Computed values

[r2SCAN] c-silicon, lattice vacancy neighboring a lattice vacancy, total magnetic moment 1 μB for q = -1 and 0 μB for q = -2 (remark: the spin is unsure; may be a broken-symmetry spin state; such values missed their lab check): emission width at 0 K (hole capture at charge -2) = 0.08 eV
[r2SCAN] ZnInGaO4 (R3m), vanadium (V, which isn't a vacancy) on In's site: distance from the V atom to its nearest neighbour, O (charge +2) = 1.81 Å, displacement of the V atom from the lattice site (charge +2) = 0.20 Å, distance from the V atom to its nearest neighbour, O (charge +1) = 1.94 Å, displacement of the V atom from the lattice site (charge +1) = 0.03 Å, distance from the V atom to its nearest neighbour, O (charge 0) = 2.04 Å, displacement of the V atom from the lattice site (charge 0) = 0.01 Å
[RPBE//r2SCAN+rVV10] amorphous HfO2 with 6.7 F/nm², reaction Hf* + 4 F* + 2 pyridine(g) → Hf vacancy + HfF4(py)2(g) (py = pyridine) at a top Hf atom (originally bonded to 5 F and 1 O), 1.19 nm² surface cell (remark: not checked against measurements; one patch of a glass that a learned potential made; the surface is metastable, as it has a lower form): overall reaction energy per atom removed = 0.35 eV
[RPBE//rev-vdW-DF2] SiCl2I(ads) → SiCl2(ads) + I(ads) on tetragonal MoSi2(110) (Mo/Si termination) (remark: not checked against measurements): reaction energy (each species adsorbed separately) = -0.12 eV
[ωB97M-V/SMD//B3LYP-D4] third intermediate in the aqueous cleavage of the Si-Si bond of Si(SiH3)2(OH)-SiH3 (a cluster model of silicon) by water, 4 further explicit waters, in pure water, associative path; at this point: with the bond broken and a new group on the center: intrinsic atomic orbital charge on the central Si = 1.01 e, intrinsic atomic orbital charge on the leaving Si = -0.21 e
[r2SCAN-D4//ωB97X-D3(BJ)] the product complex of the gas-phase ligand exchange RuF5 + BH3 → RuHF4 + BH2F, quartet (remark: not checked against measurements): enthalpy at 298 K relative to the separated reactants = -223.9 kJ/mol
[r2SCAN+rVV10] 4H-SiC(000-1) with bilayer-height steps and H termination away from the reaction site, reaction H(g) + NH2* → NH* + H2(g) (abstraction by a radical) at a surface Si atom at a step's edge, neighbouring Si site occupied by H, cell area 2.62 nm² (remark: not checked against measurements): reaction energy (from the separated reactants to the separated products) = 0.13 eV
[DD-PBE0 on HSE06 geometries] hexagonal boron nitride, vacant nitrogen site neighboring a vacant boron site, at the measured lattice, charge -1, spin 1/2, about C2v symmetry, nucleus: B with 3 N at 1.43 to 1.45 Å, 3.78 Å from the atom with the most spin, mean of 2 alike: isotropic ¹¹B hyperfine coupling a = 1.80 MHz, axial ¹¹B hyperfine coupling b (A∥ = a + 2b) = 0.51 MHz, quadrupole coupling eQVzz/h of ¹¹B = 3.71 MHz, net spin on the atom (in its Voronoi cell) = 0.001 electrons